First-principles data

MACE-MPA-0 (machine-learned potential) gives cubic perovskite cesium cadmium bromide [Pm-3m, #221] a B0 of 23 GPa.